We ran harmonic transition-state theory on rev-vdW-DF2 on CH2NH(a) → CH2(a) + NH(a) at the Al-terminated RuAl(100) surface (remark: this method missed its lab check on barriers) and found that its log₁₀ of the forward rate constant kf (s⁻¹) at 200 °C is -0.2, its log₁₀ of the forward rate constant kf (s⁻¹) at 300 °C is 2.3, its log₁₀ of the forward rate constant kf (s⁻¹) at 400 °C is 4.0, its log10(k_rev/s⁻¹) at 300 °C, per site at unit coverages is 2.7 and its common logarithm of the reaction probability per molecule striking the surface from the gas at 300 °C is -0.6.
We ran harmonic transition-state theory on rev-vdW-DF2 on the reaction SiFI* → SiI* + F* on Si-terminated ZrSi2(021) (axes c < a < b) (remark: this method missed its lab check on barriers) and found that its log₁₀ of the forward rate constant kf (s⁻¹) at 200 °C is 6.8, its log₁₀ of the forward rate constant kf (s⁻¹) at 300 °C is 7.9, its log₁₀ of the forward rate constant kf (s⁻¹) at 400 °C is 8.6 and its log10(k_rev/s⁻¹) at 300 °C, per site at unit coverages is 4.6.
When the reaction Mo(NH2)Cl5* → Mo(HCl)(NH)Cl4* on Mo/N-terminated β-Mo2N(001) is calculated with harmonic transition-state theory on RPBE//rev-vdW-DF2 (remark: only an estimate, as no saddle converged; further bonds break past the saddle), the log₁₀ of the forward rate constant kf (s⁻¹) at 200 °C is -4.6, the log₁₀ of the forward rate constant kf (s⁻¹) at 300 °C is -1.4, the log₁₀ of the forward rate constant kf (s⁻¹) at 400 °C is 0.9 and the log10(k_rev/s⁻¹) at 300 °C is 2.7.
When the loss of one F atom from adsorbed Al(CH3)F to the Al/Co-terminated CoAl(110) surface, leaving Al(CH3)* and F* is calculated with harmonic transition-state theory on r2SCAN+rVV10//rev-vdW-DF2 (remark: the same calculation in rev-vdW-DF2 missed its lab check on barriers; the slab's lower magnetic state isn't used), the log₁₀ of the forward rate constant kf (s⁻¹) at 200 °C is 7.5, the log₁₀ of the forward rate constant kf (s⁻¹) at 300 °C is 8.4, the log₁₀ of the forward rate constant kf (s⁻¹) at 400 °C is 9.1 and the log10(k_rev/s⁻¹) at 300 °C, per site at unit coverages is 11.5.
When the reaction SiCl2N(CH3)2* → N(CH3)2* + SiCl2* on Si-terminated NiSi2(111) is calculated with harmonic transition-state theory on rev-vdW-DF2 (remark: this method missed its lab check on barriers), the log₁₀ of the forward rate constant kf (s⁻¹) at 200 °C is 6.9, the log₁₀ of the forward rate constant kf (s⁻¹) at 300 °C is 7.7, the log₁₀ of the forward rate constant kf (s⁻¹) at 400 °C is 8.3 and the log10(k_rev/s⁻¹) at 300 °C, per site at unit coverages is 8.3.
We ran harmonic transition-state theory on rev-vdW-DF2 on *CCH2CH2CCCH2CHC → *CCH2CH2CCCHCHC + *H over Ir(111) (remark: this method missed its lab check on barriers) and found that its log₁₀ of the forward rate constant kf (s⁻¹) at 200 °C is 3.6, its log₁₀ of the forward rate constant kf (s⁻¹) at 300 °C is 5.4, its log₁₀ of the forward rate constant kf (s⁻¹) at 400 °C is 6.6 and its log10(k_rev/s⁻¹) at 300 °C, per site at unit coverages is 4.2.
When N2H4* + Cl* → NH2NH* + HCl* over Rh(111) at an Cl precoverage of 6.0 per nm² (simulation cell of 1.01 nm² in the surface plane) is calculated with harmonic transition-state theory on RPBE//rev-vdW-DF2, the common logarithm of the rate constant of the forward reaction in s⁻¹ per site, at 200 °C and unit coverages is -1.1, the common logarithm of the rate constant of the forward reaction in s⁻¹ per site, at 300 °C and unit coverages is 1.4, the common logarithm of the rate constant of the forward reaction in s⁻¹ per site, at 400 °C and unit coverages is 3.2 and the log10(k_rev/s⁻¹) at 300 °C, per site at unit coverages is 6.9.
We ran harmonic transition-state theory on rev-vdW-DF2 on the TiNI2* + H* → TiNI* + HI* step on the (100) surface of TiN with mixed N/Ti termination (remark: this method missed its lab check on barriers; only an estimate, as no saddle converged) and found that its common logarithm of the rate constant of the forward reaction in s⁻¹ per site, at 200 °C and unit coverages is -9.9, its common logarithm of the rate constant of the forward reaction in s⁻¹ per site, at 300 °C and unit coverages is -5.6 and its common logarithm of the rate constant of the forward reaction in s⁻¹ per site, at 400 °C and unit coverages is -2.6.
When the reaction CFO* → CF* + O* on W(110) is calculated with harmonic transition-state theory on RPBE//rev-vdW-DF2, the log₁₀ of the forward rate constant kf (s⁻¹) at 200 °C is 10.6, the log₁₀ of the forward rate constant kf (s⁻¹) at 300 °C is 11.0, the log₁₀ of the forward rate constant kf (s⁻¹) at 400 °C is 11.4 and the log10(k_rev/s⁻¹) at 300 °C, per site at unit coverages is -4.3.
When *CH3NC(CH3)NCHO + *O → *CH3NC(CH3)NCO + *OH on Cu(111) is calculated with harmonic transition-state theory on RPBE//rev-vdW-DF2, the common logarithm of the rate constant of the forward reaction in s⁻¹ per site, at 200 °C and unit coverages is -1.5, the common logarithm of the rate constant of the forward reaction in s⁻¹ per site, at 300 °C and unit coverages is 1.1, the common logarithm of the rate constant of the forward reaction in s⁻¹ per site, at 400 °C and unit coverages is 2.9 and the log10(k_rev/s⁻¹) at 300 °C, per site at unit coverages is 1.6.
When Si2H6(ads) → 2 SiH3(ads) on IrSi(011) (Si termination, cell axes b < a < c) is calculated with harmonic transition-state theory on RPBE//rev-vdW-DF2 (remark: it probably has a faster way to split; only an estimate, as no saddle converged; further bonds break past the saddle; the reactant is unbound in this method, so this means little), the log₁₀ of the forward rate constant kf (s⁻¹) at 200 °C is 4.5, the log₁₀ of the forward rate constant kf (s⁻¹) at 300 °C is 5.7 and the log₁₀ of the forward rate constant kf (s⁻¹) at 400 °C is 6.6.
We ran harmonic transition-state theory on r2SCAN+rVV10//rev-vdW-DF2 on the reaction SiI2N(C(CH3)(NCH3))(CH3)* → SiIN(C(CH3)(NCH3))(CH3)* + I* on Si-terminated MnP-type RhSi(011) (axes b < a < c) (remark: the same calculation in rev-vdW-DF2 missed its lab check on barriers; the saddle has no imaginary mode on a rigid slab) and found that its log₁₀ of the forward rate constant kf (s⁻¹) at 200 °C is 12.3, its log₁₀ of the forward rate constant kf (s⁻¹) at 300 °C is 12.3, its log₁₀ of the forward rate constant kf (s⁻¹) at 400 °C is 12.3 and its log10(k_rev/s⁻¹) at 300 °C, per site at unit coverages is 6.2.